Q: What does HSE06 on r2SCAN+rVV10 geometries give for sphalerite-structure AlN:(Mg,Si) with 12.5 at.% Mg and 12.5 at.% Si relative to all cations (unstressed, disorder represented by a single Al36Mg6Si6N48 quasirandom cell) (remark: this method missed its lab check)?
A: The computed electronic band gap (counting any defect levels) is 3.70 eV.

Q: What does DFT (PBEsol) give for polar orthorhombic (Pca21) Hf0.5Zr0.5O2 with Gd on 6.25% of the cation sites and compensating vacancies on 1.56% of the O sites ((111) film at +2% biaxial strain, one quasi-random Hf15Zr15Gd2O63 cell) (remark: not checked against measurements; 4f levels left out)?
A: The computed electronic band gap (counting any defect levels) is 3.42 eV.

Q: What does HSE06 on r2SCAN+rVV10 geometries give for KNbO3 with the ilmenite structure (R-3 phase, no external stress) (remark: not checked against measurements; the ilmenite-type cell's phonons weren't tested)?
A: The computed electronic band gap is 5.58 eV.

Task: estimate the HSE06 on r2SCAN+rVV10 geometries result for Ce-doped tetragonal HfO2 (P42/nmc) with 6.25% of the cation sites substituted (coherent with the (111) plane of the polar phase at +1% biaxial strain, in its own most stable orientation, one SQS supercell (Hf30Ce2O64)) (remark: not checked against measurements; the tetragonal cell is distorted, and is tetragonal only on average).
Answer: computed electronic band gap (counting any defect levels) 4.02 eV

Task: estimate the HSE06 on r2SCAN+rVV10 geometries result for rutile TiO2 with 2 Al for Ti and 2 F for O in 8 formula units (lowest arrangement found, stress-free, space group Cm) (remark: not checked against measurements).
Answer: computed electronic band gap 3.88 eV

Q: What does HSE06 on r2SCAN+rVV10 geometries give for t-ZrO2:Gd (P42/nmc) with 6.25% Gd on the cation sublattice and 1.56% charge-compensating V_O on the O sublattice (coherent with the (111) plane of the polar phase at +2% biaxial strain, in its own most stable orientation, one SQS supercell (Zr30Gd2O63)) (remark: not checked against measurements; the tetragonal cell is distorted, and is tetragonal only on average; 4f levels left out)?
A: The computed electronic band gap (counting any defect levels) is 5.54 eV.

Task: estimate the DFT-LDA result for antipolar orthorhombic Pbca HfO2 (εxx = εyy = +1% referred to the polar phase's (011) plane, this phase's own lowest-energy orientation) (remark: not checked against measurements).
Answer: computed electronic band gap 4.24 eV

Task: estimate the HSE06 on r2SCAN+rVV10 geometries result for polar orthorhombic (Pca21) HfO2 with Sc on 6.25% of the cation sites and compensating vacancies on 1.56% of the O sites ((001) film at -3% biaxial strain, one quasi-random Hf30Sc2O63 cell, uniform polarization reversal with oxygen crossing the cation planes, through Pbcm).
Answer: computed electronic band gap (at the transition state) 4.79 eV